Formula & Symmetry & Functional & Result \\
\hline
tetragonal CoMnRuO$_{6}$ (cobalt manganese ruthenium oxide) & P4$_{2}$nm, no. 102 & r²SCAN+U & saturation magnetic polarisation J$_{s}$ 0.27 T; spin polarization at the Fermi level -61 % \\
monoclinic Ca$_{3}$Co$_{3}$(AsO$_{4}$)$_{4}$ & P2$_{1}$/c, no. 14 & r²SCAN+U & electron density-of-states effective mass 2.0 m_0; effective conduction band density of states (300 K) 7e+19 per cm³; E(next same-spin CB) − E(lowest CB) 0.00 eV; density of states effective mass of holes 14 m_0; 300 K effective density of valence-band states N$_{V}$ 1.3e+21 per cm³; valence-band separation E$_{v1}$ − E$_{v2}$ within the VBM spin channel 0.00 eV \\
La2YSnO & P4/mmm & r²SCAN & ρλ product along the least favorable axis 16.3 ×10⁻¹⁶ Ω m² \\
V2Ni9Ge & P4/mmm & r²SCAN & density of electronic states at ε$_{F}$ 0.79 per eV per atom \\
orthorhombic Ba$_{2}$AgF$_{8}$ (barium silver fluoride) & Immm, no. 71 & r²SCAN & calculated a$_{V}$ (lowest direct gap) 1.33 eV; normalized volume derivative of the magnetic moment, (V/M)(dM/dV) 0.10; bulk modulus B 46.8 GPa \\
Li2CuSiO4 & I-42m & r²SCAN shifted to the HSE06 gap & n$_{o}$(589 nm) 1.84; refractive index along the c axis at 589 nm 1.69 \\
tetragonal Ti$_{3}$Se (titanium selenide) & P4$_{2}$/n, no. 86 & r²SCAN & average partial charge on titanium by Bader partitioning 0.60 e; average partial charge on selenium by Bader partitioning -1.81 e \\
tetragonal Cr-Ru-Rh compound CrRuRh$_{2}$ & I4/mmm, no. 139 & r²SCAN & density of electronic states at ε$_{F}$ 0.65 per eV per atom \\
rhombohedral Ba$_{2}$CmSbO$_{6}$ & R$\bar{3}$, no. 148 & r²SCAN & size of the spin moment μ$_{S}$ per curium atom with spin-orbit interaction included 6.14 Bohr magnetons \\
tetragonal Sr$_{4}$Se$_{3}$S & P4/mmm, no. 123 & r²SCAN+rVV10 & effective mass of holes in the a–b plane 0.67 m_0; effective mass of holes in the c direction 1.6 m_0 \\
monoclinic Ca$_{3}$Ac$_{2}$UAs$_{6}$ (calcium actinium uranium arsenide) & C2/m, no. 12 & r²SCAN+rVV10 & average partial charge on calcium by Bader partitioning 1.45 e; average partial charge on actinium by Bader partitioning 1.81 e; average partial charge on uranium by Bader partitioning 1.76 e; average partial charge on arsenic by Bader partitioning -1.62 e \\
triclinic C$_{20}$H$_{10}$Cl$_{2}$N$_{2}$O$_{2}$ & P$\bar{1}$, no. 2 & r²SCAN & r2SCAN band gap before spin-orbit correction 1.42 eV \\
monoclinic Na$_{5}$UO$_{5}$ (sodium uranium oxide) & C2/m, no. 12 & r²SCAN+U shifted to the HSE06 gap & direct optical absorption onset E$_{onset}$ at 1 μm⁻¹ 4.30 eV; calculated absorption onset relative to the band gap 1.39 eV; direct optical absorption onset E$_{onset}$ at 10 μm⁻¹ 5.42 eV; direct absorption coefficient at 589 nm 0.00 per μm; ideal solar cell efficiency η (thickness L = 0.5 μm, direct absorption) 0.4 % \\
monoclinic K$_{6}$Si$_{2}$O$_{7}$ & P2$_{1}$/c, no. 14 & r²SCAN & calculated direct gap E$_{g}$^dir 4.26 eV \\
Ca2PdGa3 & P63/mmc & r²SCAN & width of the hyperbolic region 0.00 eV; average interband ε₂ between 800 and 2500 nm 36 \\
Ag3Br4 & I41/amd & r²SCAN+rVV10 & electric field gradient V$_{zz}$ at Br -15.7 ×10²¹ V/m²; bromine electric field gradient (EFG) asymmetry parameter 0.63; unsigned quadrupole coupling constant (QCC) of Br 118 MHz; Br NQR frequency ν$_{NQR}$ (highest line) 62.5 MHz \\
orthorhombic CsNiPu$_{2}$Se$_{4}$ (cesium nickel plutonium selenide) & Cmcm, no. 63 & r²SCAN+rVV10 & electric field gradient V$_{zz}$ at Cs 4.47 ×10²¹ V/m²; cesium electric field gradient (EFG) asymmetry parameter 0.91; unsigned quadrupole coupling constant (QCC) of Cs 0.371 MHz; Cs NQR frequency ν$_{NQR}$ (highest line) 0.072 MHz; electric field gradient V$_{zz}$ at Ni 8.79 ×10²¹ V/m²; nickel electric field gradient (EFG) asymmetry parameter 0.89 \\
monoclinic Sc$_{6}$SbSe$_{5}$ & C2/m, no. 12 & r²SCAN & average partial charge on scandium by Bader partitioning 1.58 e; average partial charge on antimony by Bader partitioning -1.68 e; average partial charge on selenium by Bader partitioning -1.56 e \\
orthorhombic La-Cu-Au compound La$_{3}$CuAu$_{2}$ & Cmmm, no. 65 & r²SCAN & plasma energy 4.88 eV; rms band velocity at the Fermi level 5.81 ×10⁵ m/s; λ × ρ$_{0}$ 12.5 ×10⁻¹⁶ Ω m²; smallest principal plasma frequency 4.63 eV; largest intraband plasma frequency 5.01 eV; best-axis ρλ 11.8 ×10⁻¹⁶ Ω m² \\
monoclinic Hf$_{4}$AuSb (hafnium gold antimonide) & C2/m, no. 12 & r²SCAN & Hf 5d partial density of states at the Fermi level per eV per Hf atom 0.61; Au 5d partial density of states at the Fermi level per eV per Au atom 0.049; Sb 5s partial density of states at the Fermi level per eV per Sb atom 0.008; Sb 5p partial density of states at the Fermi level per eV per Sb atom 0.11 \\
Sr2SnSb2 & P4/mbm & r²SCAN+rVV10 & interband ε$_{2}$ at 3 eV 13; interband ε$_{2}$ at 5 eV 5.6 \\
monoclinic Ca$_{6}$N$_{3}$H$_{2}$ & C2/m, no. 12 & r²SCAN & electric field gradient V$_{zz}$ at H 0.04 ×10²¹ V/m²; hydrogen electric field gradient (EFG) asymmetry parameter 0.10; unsigned quadrupole coupling constant (QCC) of H 0.0028 MHz; H NQR frequency ν$_{NQR}$ (highest line) 0.0022 MHz \\
C15H13BrO5S & P-1 & r²SCAN+rVV10 & electric field gradient V$_{zz}$ at S 8.55 ×10²¹ V/m²; sulfur electric field gradient (EFG) asymmetry parameter 0.13; unsigned quadrupole coupling constant (QCC) of S 14.3 MHz; S NQR frequency ν$_{NQR}$ (highest line) 7.19 MHz; electric field gradient V$_{zz}$ at Br 76.3 ×10²¹ V/m²; bromine electric field gradient (EFG) asymmetry parameter 0.10 \\
La6CoIn2C & R-3 & r²SCAN & Re(ε) at 633 nm 4.3; imaginary part of the dielectric function at 633 nm 19 \\
rhombohedral Mg-In-Ga compound MgIn$_{8}$Ga$_{6}$ & R$\bar{3}$, no. 148 & r²SCAN & average volume per atom 24 Å3/atom \\
monoclinic C$_{8}$H$_{8}$N$_{4}$O$_{2}$S & Cc, no. 9 & r²SCAN+rVV10 & C46 -2.2 GPa \\
YAu2Sn & Fm-3m & r²SCAN & Au–Sn nearest-neighbor distance 3.03 Å; Y–Au nearest-neighbor distance 3.03 Å \\
orthorhombic RbTlCu$_{2}$Cl$_{4}$ (rubidium thallium copper chloride) & I222, no. 23 & r²SCAN+rVV10 & electric field gradient V$_{zz}$ at Rb 2.48 ×10²¹ V/m²; rubidium electric field gradient (EFG) asymmetry parameter 0.75; unsigned quadrupole coupling constant (QCC) of Rb 8.02 MHz; Rb NQR frequency ν$_{NQR}$ (highest line) 4.37 MHz; electric field gradient V$_{zz}$ at Tl -4.52 ×10²¹ V/m²; thallium electric field gradient (EFG) asymmetry parameter 0.26 \\
cubic Li$_{4}$Cu$_{3}$AcF$_{12}$ (lithium copper actinium fluoride) & Im$\bar{3}$, no. 204 & r²SCAN+U & ΔH$_{f}$ -2.9 eV atom⁻¹ \\
TaCu2Zn3 & P4/mmm & r²SCAN & density of electronic states at ε$_{F}$ 0.33 per eV per atom \\
rhombohedral SrIrO$_{3}$ (strontium iridium oxide) & R$\bar{3}$c, no. 167 & r²SCAN & Curie point temperature 275 K; mean-field ordering temperature 433 K; asymptotic Curie temperature 433 K; magnon bandwidth 628 meV \\
monoclinic C$_{14}$H$_{10}$FNO$_{2}$ & P2$_{1}$, no. 4 & r²SCAN+rVV10 & average partial charge on carbon by Bader partitioning 0.19 e; average partial charge on hydrogen by Bader partitioning 0.07 e; average partial charge on oxygen by Bader partitioning -0.96 e; average partial charge on nitrogen by Bader partitioning -0.77 e; average partial charge on fluorine by Bader partitioning -0.70 e \\